Relaxed structures from a DFT study of an O vacancy near the interface of SiO2 on Si(110)

They can include metastable forms and reference structures, such as a clean host or a free molecule. Learned potentials proposed many of the starting structures, and made any amorphous part.

A reaction's end (H7O72Si152, net moment 1 μB), relaxed in HSE06:
231
Lattice="10.8886 0 0 0 11.5491 0 -0.1241 0.8352 31.0585" pbc="T T T"
Si 1.516 4.092 0.524
Si 1.496 0.315 0.639
Si 7.915 2.151 0.654
Si 2.851 6.037 0.708
Si 7.947 6.111 0.659
Si 1.431 7.898 0.674
Si 2.715 9.867 0.73
Si 6.572 0.228 0.798
Si 2.892 2.199 0.769
Si 8.021 9.947 0.789
Si 6.681 4.142 0.854
Si 6.651 8.045 0.862
Si 0.008 4.114 2.421
Si -0.008 0.292 2.502
Si 9.487 2.195 2.454
Si 9.507 6.045 2.462
Si 10.865 7.965 2.547
Si 9.509 9.912 2.606
Si 4.062 6.041 2.719
Si 3.975 9.887 2.717
Si 5.329 0.25 2.755
Si 4.056 2.217 2.781
Si 5.407 4.128 2.79
Si 5.362 8.001 2.787
Si 1.282 0.283 4.509
Si 8.174 2.194 4.465
Si 1.273 4.126 4.464
Si 8.181 6.044 4.468
Si 1.282 7.966 4.53
Si 6.806 0.269 4.567
Si 2.628 2.208 4.605
Si 6.83 4.122 4.61
Si 2.638 6.043 4.567
Si 6.818 7.97 4.602
Si 2.619 9.898 4.597
Si 8.17 9.899 4.555
Si 9.492 2.194 6.427
Si 10.843 4.123 6.425
Si 9.492 6.049 6.433
Si 5.416 0.275 6.473
Si 10.848 0.275 6.459
Si 4.048 2.202 6.485
Si 5.423 4.122 6.494
Si 4.047 6.041 6.468
Si 5.416 7.967 6.495
Si 10.848 7.967 6.474
Si 4.049 9.896 6.477
Si 9.5 9.896 6.488
Si 1.341 0.27 8.378
Si 6.768 0.271 8.398
Si 2.697 2.198 8.404
Si 8.131 2.196 8.359
Si 1.332 4.12 8.356
Si 6.771 4.121 8.413
Si 2.7 6.043 8.396
Si 8.129 6.047 8.363
Si 1.342 7.968 8.39
Si 6.766 7.969 8.422
Si 2.704 9.894 8.411
Si 8.127 9.894 8.399
Si 4.054 2.194 10.326
Si 9.503 2.192 10.278
Si -0.028 4.122 10.286
Si 5.415 4.12 10.333
Si 4.057 6.044 10.326
Si 9.502 6.049 10.28
Si -0.016 7.968 10.318
Si 4.058 9.892 10.344
Si 9.507 9.889 10.308
Si -0.024 11.815 10.302
Si 5.416 11.818 10.324
Si 5.419 7.969 10.353
Si 2.681 2.191 12.234
Si 8.144 2.19 12.203
Si 1.332 4.126 12.22
Si 6.79 4.121 12.24
Si 2.701 6.046 12.248
Si 8.15 6.047 12.208
Si 8.159 9.888 12.236
Si 1.333 11.807 12.235
Si 6.792 11.805 12.231
Si 1.339 7.97 12.259
Si 6.788 7.974 12.277
Si 2.704 9.892 12.275
Si 4.077 2.177 14.122
Si 9.529 2.186 14.101
Si 9.508 6.052 14.125
Si 5.428 11.816 14.148
Si -0.017 4.116 14.15
Si 5.418 4.107 14.154
Si 4.084 6.059 14.16
Si -0.013 7.967 14.194
Si 5.424 7.982 14.214
Si 4.048 9.895 14.226
Si 9.503 9.879 14.17
Si -0.019 11.806 14.163
Si 8.23 2.195 16.036
Si 1.466 4.096 15.993
Si 6.804 4.085 16.049
Si 8.096 6.04 15.998
Si 2.782 2.156 16.063
Si 2.722 6.054 16.07
Si 8.082 9.891 16.053
Si 1.335 11.842 16.096
Si 6.8 11.847 16.055
Si 1.308 7.957 16.162
Si 6.709 7.969 16.198
Si 2.675 9.89 16.174
Si 9.528 5.924 17.825
Si 9.659 2.332 17.941
Si 0.217 4.187 17.93
Si 9.436 9.959 17.945
Si 4.138 2.163 18
Si 5.475 4.087 17.998
Si 4.035 5.944 18.02
Si 10.693 7.958 18.013
Si -0.034 11.821 18.028
Si 5.471 11.779 17.993
Si 5.272 7.919 18.161
Si 3.992 9.968 18.16
O 8.613 2.752 19.146
O 8.593 5.502 19.123
H 3.236 2.179 19.188
O 8.564 10.097 19.34
O 6.441 11.685 19.319
O 6.386 4.105 19.377
O 1.026 4.326 19.381
O 3.176 5.817 19.418
O 0.869 11.62 19.389
O 3.134 10.303 19.541
O 6.106 7.668 19.577
Si 7.964 4.128 19.708
Si 7.457 10.84 20.241
Si 1.939 5.305 20.315
Si 0.313 7.931 20.297
Si 1.774 10.683 20.351
O 1.096 6.596 20.792
O 1.067 9.291 20.753
H 9.882 7.93 20.954
Si 6.123 8.184 21.1
O 6.704 9.688 21.086
O 8.285 4.13 21.264
O 8.107 11.883 21.288
O 2.446 4.564 21.661
O 4.634 8.263 21.743
O 1.952 11.494 21.728
O 6.959 7.191 22.087
O 4.946 3.979 22.341
O 3.044 2.134 22.446
O 6.602 2.004 22.742
Si 3.36 3.709 22.689
Si 8.716 4.59 22.727
Si 7.688 0.822 22.77
O 9.165 6.152 22.813
Si 2.05 0.977 22.964
O 9.954 3.706 23.238
Si 8.072 7.259 23.279
Si 4.427 8.367 23.342
O 0.669 1.669 23.449
Si 6.076 3.394 23.359
O 8.393 8.85 23.433
O 6.986 11.151 23.526
O 8.996 1.267 23.577
O 7.361 4.351 23.598
O 3.198 9.319 23.714
O 4.029 6.895 23.907
Si 10.173 2.28 23.975
O 5.798 8.912 24.026
Si 7.208 9.709 24.17
O 2.651 11.77 24.264
H 0.393 9.169 24.589
O 0.79 10.037 24.648
O 5.309 3.231 24.79
O 7.785 6.845 24.838
Si 2.386 10.252 24.755
Si 3.759 3.724 25.041
Si 3.478 6.688 25.416
O 1.894 7.038 25.535
O 10.089 2.548 25.575
O 7.6 9.946 25.716
O 3.722 5.154 25.823
O 10.22 7.201 25.915
O 3.066 2.657 26.051
O 9.057 4.905 26.134
Si 8.76 6.492 26.085
O 4.288 7.72 26.345
O 2.921 9.983 26.264
H 6.503 12.197 26.265
H 6.218 5.142 26.465
Si 9.455 3.463 26.749
Si 0.752 7.083 26.68
Si 6.745 10.846 26.771
O 5.368 10.077 27.016
Si 4.069 9.161 27.055
O 8.137 2.823 27.447
O 8.097 7.059 27.44
O 1.393 1.301 27.58
Si 2.649 2.313 27.571
O 0.871 5.797 27.618
O 0.991 8.333 27.657
O 10.498 3.614 27.977
O 7.51 10.92 28.188
O 2.212 3.673 28.339
O 3.834 1.601 28.424
O 9.893 12.046 28.377
Si 0.836 4.491 28.542
O 9.694 9.451 28.516
O 3.822 8.789 28.613
Si 7.498 3.38 28.827
O 7.524 4.977 28.82
Si 7.432 6.571 28.822
Si 0.572 12.132 28.761
O 5.952 2.96 28.912
O 5.893 7.074 28.898
Si 0.367 9.197 28.853
O 1.133 10.621 28.93
Si 8.94 10.835 28.882
Si 4.786 2.119 29.624
Si 4.739 7.937 29.645
O 8.326 2.878 30.136
O 0.641 4.87 30.101
O 8.284 7.074 30.116
O 0.713 1.335 30.188
O 0.499 8.508 30.305
O 5.484 0.946 30.498
O 3.753 6.955 30.469
O 8.805 10.899 30.484
O 3.908 3.024 30.633
O 5.486 8.964 30.64
H 3.543 10.711 30.654
H 5.575 5.015 30.801

A reaction's end (H7O72Si152, net moment 1 μB), relaxed in HSE06:
231
Lattice="10.8886 0 0 0 11.5491 0 -0.1241 0.8352 31.0585" pbc="T T T"
Si 1.511 4.069 0.541
Si 1.508 0.284 0.637
Si 7.935 2.127 0.69
Si 2.847 6.013 0.72
Si 7.942 6.054 0.659
Si 1.426 7.87 0.686
Si 2.722 9.834 0.736
Si 2.898 2.178 0.803
Si 6.662 8.005 0.846
Si 8.055 9.895 0.814
Si 6.625 0.177 0.91
Si 6.671 4.099 0.885
Si 0.015 4.094 2.439
Si 0.009 0.272 2.507
Si 9.502 2.174 2.481
Si 9.509 6.02 2.462
Si 10.876 7.934 2.563
Si 9.538 9.881 2.622
Si 4.065 6.026 2.725
Si 3.991 9.868 2.719
Si 5.338 0.237 2.823
Si 4.046 2.195 2.821
Si 5.394 4.105 2.81
Si 5.376 7.979 2.778
Si 1.29 0.267 4.517
Si 8.18 2.184 4.481
Si 1.28 4.118 4.476
Si 8.184 6.031 4.466
Si 1.293 7.951 4.54
Si 6.819 0.258 4.614
Si 2.624 2.196 4.637
Si 6.834 4.111 4.617
Si 2.647 6.033 4.574
Si 6.826 7.96 4.598
Si 2.63 9.884 4.597
Si 8.18 9.887 4.56
Si 9.501 2.193 6.433
Si 10.846 4.125 6.426
Si 9.494 6.048 6.431
Si 5.419 0.272 6.5
Si 10.852 0.27 6.46
Si 4.055 2.201 6.501
Si 5.428 4.12 6.499
Si 4.057 6.041 6.465
Si 5.423 7.967 6.489
Si 10.852 7.965 6.477
Si 4.054 9.893 6.478
Si 9.505 9.893 6.491
Si 1.338 4.131 8.347
Si 1.346 0.278 8.376
Si 6.774 0.279 8.412
Si 2.699 2.207 8.409
Si 8.133 2.204 8.357
Si 6.777 4.129 8.413
Si 2.705 6.053 8.383
Si 8.129 6.058 8.357
Si 1.346 7.976 8.387
Si 6.77 7.979 8.415
Si 2.705 9.901 8.406
Si 8.13 9.902 8.397
Si -0.022 0.286 10.295
Si 5.415 0.286 10.326
Si 4.057 2.213 10.325
Si 9.507 2.21 10.268
Si -0.028 4.142 10.265
Si 5.418 4.138 10.327
Si 4.063 6.065 10.303
Si 9.504 6.069 10.269
Si -0.016 7.987 10.31
Si 5.421 7.99 10.342
Si 4.058 9.91 10.337
Si 9.512 9.909 10.3
Si 2.681 2.221 12.226
Si 8.144 2.216 12.186
Si 6.794 4.148 12.23
Si 1.334 4.156 12.186
Si 2.7 6.077 12.21
Si 8.149 6.078 12.193
Si 1.339 7.999 12.247
Si 8.163 9.919 12.222
Si 1.333 11.838 12.226
Si 6.793 11.832 12.225
Si 6.792 8.008 12.261
Si 2.698 9.922 12.261
Si 4.078 2.213 14.111
Si 9.527 2.221 14.079
Si 5.417 4.145 14.137
Si -0.024 4.154 14.101
Si 4.094 6.102 14.102
Si 9.505 6.092 14.107
Si 5.423 11.85 14.134
Si -0.014 8.005 14.181
Si 5.421 8.032 14.187
Si 4.04 9.935 14.207
Si 9.509 9.921 14.152
Si -0.016 11.847 14.154
Si 1.473 4.141 15.915
Si 8.212 2.239 16.002
Si 6.792 4.137 16.038
Si 2.724 6.103 15.985
Si 8.065 6.106 15.961
Si 8.097 9.947 16.033
Si 6.796 11.891 16.035
Si 2.784 2.2 16.05
Si 1.308 8.001 16.145
Si 1.338 11.886 16.091
Si 6.709 8.042 16.167
Si 2.675 9.933 16.159
Si 0.154 4.257 17.784
Si 9.494 6.002 17.774
Si 9.643 2.377 17.889
Si 4.044 6.032 17.912
Si 9.449 10.01 17.93
Si 4.138 2.222 17.991
Si 5.466 4.153 17.994
Si 10.704 8.009 18.009
Si 5.472 11.834 17.976
Si -0.027 11.877 18.028
Si 5.287 7.988 18.129
Si 3.992 10.029 18.145
O 8.604 2.807 19.097
O 8.601 5.556 19.093
H 3.234 2.226 19.177
O 0.953 4.447 19.22
O 3.066 6.035 19.227
O 8.566 10.138 19.319
O 6.439 11.722 19.302
O 6.387 4.176 19.369
O 0.866 11.684 19.399
O 3.142 10.38 19.526
O 6.086 7.698 19.559
Si 7.973 4.182 19.679
Si 1.898 5.397 20.127
Si 7.455 10.872 20.221
Si 0.334 8.003 20.303
Si 1.796 10.765 20.36
O 1.09 6.637 20.78
O 1.101 9.361 20.761
H 9.908 8.018 20.97
Si 6.11 8.216 21.084
O 6.709 9.714 21.062
O 8.327 4.16 21.229
O 2.525 4.467 21.266
O 8.098 11.913 21.273
O 4.622 8.318 21.724
O 2.016 11.607 21.718
O 6.933 7.222 22.084
O 4.897 4.075 22.386
O 3.03 2.256 22.633
Si 3.279 3.862 22.554
Si 7.637 0.865 22.739
O 6.539 2.039 22.657
Si 8.707 4.618 22.706
O 9.144 6.184 22.798
Si 2.04 1.043 23.009
Si 6.039 3.418 23.327
O 9.935 3.745 23.264
Si 8.045 7.277 23.282
Si 4.403 8.409 23.323
O 0.603 1.657 23.424
O 8.362 8.868 23.443
O 7.331 4.375 23.541
O 6.949 11.185 23.5
O 8.917 1.337 23.574
O 3.178 9.368 23.691
O 4.001 6.933 23.864
Si 10.135 2.302 23.974
O 5.772 8.944 24.024
Si 7.179 9.748 24.156
O 2.593 11.796 24.307
H 0.402 9.134 24.597
O 0.769 10.014 24.668
O 5.373 3.166 24.775
O 7.778 6.832 24.84
Si 2.362 10.263 24.763
Si 3.474 6.654 25.367
O 1.888 6.978 25.53
O 10.079 2.522 25.583
O 3.754 5.121 25.708
O 7.58 9.993 25.699
Si 4.517 3.732 26.018
O 10.219 7.091 25.952
O 8.972 4.833 26.143
Si 8.736 6.431 26.087
O 4.272 7.683 26.321
O 2.915 9.958 26.261
H 6.432 12.192 26.322
O 3.39 2.613 26.376
Si 0.766 7.001 26.693
Si 9.439 3.415 26.767
Si 6.716 10.835 26.789
Si 4.056 9.117 27.044
O 5.363 10.025 27.028
H 5.405 3.987 27.139
O 8.056 6.977 27.443
O 8.151 2.739 27.491
O 1.414 1.251 27.599
O 0.96 5.72 27.631
O 0.967 8.26 27.67
Si 2.692 2.216 27.768
O 10.491 3.6 27.983
O 7.501 10.891 28.196
O 9.895 11.994 28.368
O 2.196 3.578 28.5
O 9.675 9.4 28.533
Si 0.834 4.442 28.588
O 3.804 8.744 28.603
O 3.76 1.435 28.707
O 7.378 4.879 28.774
Si 7.382 6.479 28.816
Si 0.57 12.07 28.766
Si 7.502 3.287 28.871
O 5.861 7.026 28.892
Si 0.35 9.137 28.86
O 1.124 10.558 28.923
Si 8.931 10.794 28.886
O 6.012 2.709 29.022
Si 4.725 7.906 29.642
Si 4.809 1.989 29.798
O 0.601 4.859 30.134
O 8.261 6.944 30.105
O 0.703 1.275 30.192
O 8.382 2.897 30.183
O 0.485 8.47 30.322
O 3.744 6.932 30.48
O 8.802 10.884 30.487
O 5.496 8.931 30.623
H 3.529 10.652 30.646
O 5.461 12.361 30.683
O 4.006 3.013 30.756
H 5.588 4.982 30.814
